{"compound": "Ruddlesden-Popper Hf2Sr3O7", "space_group": "Cmc21, no. 36", "method": "DFT (r2SCAN)", "ion-clamped dielectric constant (r²SCAN)": 3.87}